MgVSi2O6 (C2/c)
functional: r²SCAN+U
electron density of states mass: 0.47 m_e
effective density of conduction states at 300 K: 8.2e+18 per cm³
distance to the next conduction band of its spin: 0.48 eV
hole density of states mass: 29 m_e
effective density of valence states at 300 K: 3.9e+21 per cm³
distance to the next valence band of its spin: 0.00 eV

EuIr2Si2 (I4/mmm)
functional: r2SCAN
electrons per atom (filled shells, Eu 5d): 2.0
band centre from the Fermi level (filled shells, Eu 5d): -3.81 eV
electrons per atom (filled shells, Eu 4f): 6.7
band centre from the Fermi level (filled shells, Eu 4f): -0.43 eV
electrons per atom (filled shells, Ir 5d): 8.1
band centre from the Fermi level (filled shells, Ir 5d): -3.65 eV